Calculated properties

Compound & System & Theory & Remark & Core-level C 1s binding energy (from the vacuum level of the adsorbate-free surface, calibrated to one measured line) [eV] \\
\hline
dehydrated a-SiO2 (strained, exposed Si sites, 1.4 free OH nm⁻²) & C atom (in C6H16HfN2; bonded to 3 H and C; one of 2 alike) of reacted Hf(NEtMe)4 (split into C6H16HfN2 (on O and Si) and 2 × C3H8N (on Si)), adsorption density 0.69 nm⁻² & r²SCAN ΔSCF on r²SCAN+rVV10 geometries & its lab check passed, but had no case like this; one small patch, and a learned potential made the glass; the surface is metastable, as it has a lower form; other products may be lower & 290.03 \\